{"compound": "EtSH adsorbed on fluorinated α-Al2O3(1-102), with 8.2 terminal F and 8.2 bridging F per nm²", "system": "molecular adsorption, coverage 0.82 nm⁻²", "method": "r2SCAN+rVV10", "remark": "the surface is metastable, as it has a lower form; a bond of the surface opens", "surface deformation energy [eV]": 1.49, "adsorbate distortion energy [eV]": 0.06, "interaction energy between the deformed adsorbate and the deformed surface [eV]": -2.35, "nonlocal dispersion contribution to the adsorption energy [eV]": -0.30}
{"compound": "SiF4 on 1 ML Cl-capped Si(111) (one Cl atop each top Si)", "system": "molecular adsorption, coverage 0.87 nm⁻²", "method": "r2SCAN+rVV10", "surface deformation energy [eV]": 0.00, "adsorbate distortion energy [eV]": 0.00, "interaction energy between the deformed adsorbate and the deformed surface [eV]": -0.19, "nonlocal dispersion contribution to the adsorption energy [eV]": -0.13, "change in zero-point energy upon adsorption [eV]": 0.01, "harmonic wavenumber of the highest-frequency adsorbate mode [cm^-1]": 1025}
{"compound": "SiH(NMe2)3 adsorbed on fluorinated bixbyite In2O3(111), with 3.4 bridging F per nm²", "system": "coverage 0.56 per nm², intact", "method": "r2SCAN+rVV10", "remark": "at best metastable, as a reacted form is lower in r2SCAN+rVV10; a bond of the surface opens", "surface deformation energy [eV]": 0.90, "adsorbate distortion energy [eV]": 2.37, "interaction energy between the deformed adsorbate and the deformed surface [eV]": -5.17, "nonlocal dispersion contribution to the adsorption energy [eV]": -0.81}
{"compound": "aniline adsorbed on bare WC(0001), ending in W", "system": "molecular adsorption, coverage 1.14 nm⁻²", "method": "r2SCAN+rVV10", "surface deformation energy [eV]": 0.25, "adsorbate distortion energy [eV]": 1.43, "interaction energy between the deformed adsorbate and the deformed surface [eV]": -5.01, "nonlocal dispersion contribution to the adsorption energy [eV]": -0.83}
{"compound": "acetylacetone (enol) adsorbed on bare amorphous HfO2", "system": "molecular adsorption, coverage 0.84 nm⁻²", "method": "r2SCAN+rVV10", "remark": "one small patch, and a learned potential made the glass; at best metastable, as a reacted form is lower in r2SCAN+rVV10", "surface deformation energy [eV]": 1.59, "adsorbate distortion energy [eV]": 3.03, "interaction energy between the deformed adsorbate and the deformed surface [eV]": -7.01, "nonlocal dispersion contribution to the adsorption energy [eV]": -0.53}
{"compound": "pyridine adsorbed on fluorinated rutile GeO2(110), with 5.6 terminal F and 5.6 bridging F per nm²", "system": "molecular adsorption, coverage 0.93 nm⁻²", "method": "r2SCAN+rVV10", "remark": "the gap nearly closes, so it's sensitive to the cell and method", "surface deformation energy [eV]": 0.01, "adsorbate distortion energy [eV]": 0.01, "interaction energy between the deformed adsorbate and the deformed surface [eV]": -0.57, "nonlocal dispersion contribution to the adsorption energy [eV]": -0.33}
{"compound": "O2 on sphalerite-type ZnS(110) with one H2S per top Zn, a third of which are split into SH and H", "system": "molecular adsorption, coverage 0.82 nm⁻²", "method": "r2SCAN+rVV10", "remark": "at best metastable, as a reacted form is lower in r2SCAN+rVV10", "surface deformation energy [eV]": 0.00, "adsorbate distortion energy [eV]": 0.00, "interaction energy between the deformed adsorbate and the deformed surface [eV]": -0.16, "nonlocal dispersion contribution to the adsorption energy [eV]": -0.10, "change in zero-point energy upon adsorption [eV]": 0.01, "harmonic wavenumber of the highest-frequency adsorbate mode [cm^-1]": 1607}
{"compound": "HCOOH on hydroxylated rutile SnO2 (110) with 4.7 on-top OH and 4.7 bridging OH groups per nm²", "system": "molecular adsorption, coverage 0.78 nm⁻²", "method": "r2SCAN+rVV10", "surface deformation energy [eV]": 0.54, "adsorbate distortion energy [eV]": 0.30, "interaction energy between the deformed adsorbate and the deformed surface [eV]": -1.61, "nonlocal dispersion contribution to the adsorption energy [eV]": -0.15, "change in zero-point energy upon adsorption [eV]": 0.01, "harmonic wavenumber of the highest-frequency adsorbate mode [cm^-1]": 3024}
{"compound": "ZnEt2 adsorbed on bare tetragonal SrTiO3(001), TiO2-ended", "system": "molecular adsorption, coverage 0.83 nm⁻²", "method": "r2SCAN+rVV10", "remark": "the real surface's reconstruction is left out; at best metastable, as a reacted form is lower in r2SCAN+rVV10", "surface deformation energy [eV]": 0.32, "adsorbate distortion energy [eV]": 0.57, "interaction energy between the deformed adsorbate and the deformed surface [eV]": -2.53, "nonlocal dispersion contribution to the adsorption energy [eV]": -0.47}
{"compound": "HNMe2 adsorbed on bare Ag(111)", "system": "molecular adsorption, coverage 0.87 nm⁻²", "method": "r2SCAN+rVV10", "surface deformation energy [eV]": 0.02, "adsorbate distortion energy [eV]": 0.01, "interaction energy between the deformed adsorbate and the deformed surface [eV]": -0.88, "nonlocal dispersion contribution to the adsorption energy [eV]": -0.32}
{"compound": "Zr(NEtMe)4 adsorbed on Ge(100)-(2×1), with one Cl on each dimer atom", "system": "molecular adsorption, coverage 0.39 nm⁻²", "method": "r2SCAN+rVV10", "remark": "the gap nearly closes, so it's sensitive to the cell and method; at best metastable, as a reacted form is lower in r2SCAN+rVV10", "surface deformation energy [eV]": 0.04, "adsorbate distortion energy [eV]": 0.10, "interaction energy between the deformed adsorbate and the deformed surface [eV]": -0.86, "nonlocal dispersion contribution to the adsorption energy [eV]": -0.55}
{"compound": "MeOH adsorbed on hydroxylated monoclinic ZrO2(-111), with 2.3 terminal OH, 2.3 bridging OH and 2.3 H2O per nm²", "system": "coverage 0.75 per nm², intact", "method": "r2SCAN+rVV10", "surface deformation energy [eV]": 0.17, "adsorbate distortion energy [eV]": 0.03, "interaction energy between the deformed adsorbate and the deformed surface [eV]": -1.38, "nonlocal dispersion contribution to the adsorption energy [eV]": -0.21, "change in zero-point energy upon adsorption [eV]": 0.07, "harmonic wavenumber of the highest-frequency adsorbate mode [cm^-1]": 3588}